Computed values

Q: What does r2SCAN+rVV10 give for the reaction HfCl4 → HfCl3* + Cl* at a full inhibitor layer of 1-hexene (bound by BuCHCH2 → C6H11* + ½ H2; 4.4 per nm²), less one molecule per cell, on clean Ru(0001) surface (in-plane cell area 1.57 nm²) (remark: the inhibitors move aside, over an unknown barrier)?
A: The d(Hf–Cl) of the reacting pair at the TS is 3.30 angstrom and the d(Cl–Ru) of the reacting pair at the TS is 2.63 angstrom.

Task: estimate the transition-state theory on optB88-vdW//r2SCAN+rVV10 result for the reaction [C6H5O]* + Ru(tmm)(CO)3 → [C6H5O]Ru(tmm)(CO)2* + CO (Ru(tmm)(CO)3 = tricarbonyl(trimethylenemethane)ruthenium) at a full inhibitor layer of phenol (bound by phenol + OH* → C6H5O* + H2O; 4.1 per nm²) on amorphous SiO₂ with 4.1 OH per 100 Å² of surface (10 Pa gas pressure, 1.45 nm² cell) (remark: not checked against measurements; from a constrained structure, not a true saddle; one patch of a glass that a learned potential made; the slab has a lower form; with estimated vibrations).
Answer: Arrhenius activation energy of the reaction from the adsorbed state at 250 °C 4.54 eV, lg(k/s⁻¹) for the reaction starting from the adsorbed state, 250 °C -31.8 and log10 of the reactive sticking coefficient at 250 °C -43.4

Q: What does transition-state theory on optB88-vdW//r2SCAN+rVV10 give for the reaction O-H* + SiMe2(nOct)(NMe2) → O-SiMe2(nOct)* + HNMe2 (SiMe2(nOct)(NMe2) = (dimethylamino)dimethyl(octyl)silane) on amorphous HfO₂ with 6.7 OH per 100 Å² of surface (10 Pa gas pressure, 2.39 nm² cell) (remark: not checked against measurements; one patch of a glass that a learned potential made)?
A: The Arrhenius desorption energy E_des of the gaseous product, T = 250 °C is 0.65 eV and the log10 k in s⁻¹ for the product desorption step at 250 °C is 10.0.

Task: estimate the transition-state theory on optB88-vdW//r2SCAN+rVV10 result for the reaction Co(CO)3(NO) → Co(CO)2(NO)* + CO* on bare TiN(100) (1.16 nm² cell, gas at 10 Pa) (remark: r2SCAN+rVV10 missed its lab check on sticking probabilities; from a constrained structure, not a true saddle; its electronic state is in doubt; the adsorbed molecule has a nearly broken bond; with estimated vibrations).
Answer: lg(k/s⁻¹) for the reaction starting from the adsorbed state, 250 °C 6.9